## Ti₄ZnSnN₂ in P6̄m2, No. 187
r2SCAN results
nearest neighbours (Ti–N): 2.07 Å
nearest neighbours (Ti–Zn): 2.80 Å
nearest neighbours (Ti–Sn): 2.92 Å

## SrCuNpSe₄ in P2₁/m, No. 11
r2SCAN results
nearest neighbours (Cu–Se): 2.36 Å
nearest neighbours (Np–Se): 2.87 Å
nearest neighbours (Sr–Se): 3.08 Å

## tetragonal copper manganese arsenide
r2SCAN results
interband ε2 (0.5 eV): 16
interband ε2 (0.75 eV): 9.2
interband ε2 (1 eV): 16
interband ε2 (1.25 eV): 21
interband ε2 (1.5 eV): 21
interband ε2 (2 eV): 26

## Cs₄Rb₃NaF₈ in R3̄m, No. 166
r2SCAN results
nearest neighbours (Na–F): 2.64 Å
nearest neighbours (Rb–F): 2.79 Å
nearest neighbours (Cs–F): 2.93 Å

## Pa₂NiC₂ in I4/mmm, No. 139
r2SCAN results
field gradient Vzz (Ni): -6.33 ×10²¹ V/m²
field gradient's asymmetry (Ni): 0.00
quadrupole coupling size (Ni): 24.8 MHz
highest NQR line (Ni): 12.4 MHz
field gradient Vzz (C): 0.05 ×10²¹ V/m²
field gradient's asymmetry (C): 0.00

## Ag₇Ga₂Al₂ in Imm2, No. 44
r2SCAN results
unscreened plasma energy of free electrons: 6.09 eV
least unscreened plasma energy over polarisations: 5.50 eV
lowest plasmon: 10.75 eV
plasmonic quality −ε1/ε2 at 633 nm: 0.48
sunlight absorbed by an opaque piece: 27 %
daylight through a 10 nm film: 24 %

## NiGeS3 in Amm2
r2SCAN+rVV10 results
energy of formation: -0.3 eV per atom

## Ag₃Mn(IO₃)₆ in P1̄, No. 2
r2SCAN results
energy of formation: -0.5 eV per atom